Within PBEsol, a tantalum-on-tungsten substitution (Ta$_\text{W}$) in Nb$_{5}$WC$_{3}$ (space group P3m1, #156) (substituted fraction x = 1/4) is found to have a ΔE$_{sub}$ of -0.79 eV. An iron-on-niobium substitution (Fe$_\text{Nb}$) (4-fold site) in Nb$_{3}$Si$_{2}$ (space group P4/mbm, #127) (x_Fe = 8.33%) was studied in r2SCAN+rVV10, where its mean density of states in a window of roughly ±0.4 eV centred on E$_{F}$ equals 0.479 states/eV per atom, its spin polarization ratio near the Fermi energy equals -14.89 %, its total spin magnetic moment of the cell equals 3.104 μB and its largest local spin magnetic moment μ$_{spin}$ equals 2.966 μB. Pd substituting for Ir (next to 12 Ir) in RuIr3 (space group P-6m2) (1 in 27) was studied in r2SCAN+SOC, where its ΔE$_{sub}$ equals 0.26 eV. Within PBEsol, the (1 1 0) surface plane of TiTaMnIr (space group F-43m, #216) (film 4.3 angstroms in thickness) is found to have a surface energy of 2.40 J m-2. Within LDA+U, a sheet of MnAs$_{2}$F$_{12}$ (space group P-1, #2) (thickness of 2 layers) is found to have a VBM depth below vacuum of 8.94 eV. The (1 1 0) surface plane of Ru$_{2}$CoNi$_{2}$Al$_{5}$ (space group P4/mmm, #123) (film 6.2 angstroms in thickness) was studied in r2SCAN, where its net magnetization equals 0.06 μB per atom. A (100) film of IrNi$_{3}$B$_{2}$ (parent-cubic {111} orientation, thickness of about 11 Å, with replacement of the outermost iridium by rhodium) was studied in r2SCAN, where its E$_{vac}$ − E$_{F}$ equals 4.86 eV. Within HSE06, the (0 1 0) surface plane of AuSnSbTe$_{3}$ (space group P2$_{1}$/m, #11) (film 8.6 angstroms in thickness) (remark: doubtful: it includes the strain energy of another functional's geometry) is found to have a surface energy of 0.13 J m-2. The (0 1 0) surface plane of MgZn$_{6}$Ga$_{2}$ (space group Immm, #71) (film 11.1 angstroms in thickness) was studied in PBEsol, where its surface energy equals 1.01 J m-2. Within LDA, the (0 1 0) surface plane of Pb$_{3}$S$_{2}$Se (space group P2$_{1}$/m, #11) (film 8.4 angstroms in thickness) is found to have a VBM depth below vacuum of 4.85 eV. Within PBEsol, K2CdGeO4 (space group I-4) is found to have a minimum optical phonon frequency ω$_{min}$ at the Γ point (imaginary modes negative) of 77.19 cm-1. Within r2SCAN, a hafnium-on-calcium substitution (Hf$_\text{Ca}$) (site 1 of 3) in Ca$_{6}$Si$_{2}$O (space group P2$_{1}$/c, #14) (substituted fraction x = 1/24) (remark: doubtful) is found to have a largest local spin magnetic moment μ$_{spin}$ of 0.276 μB.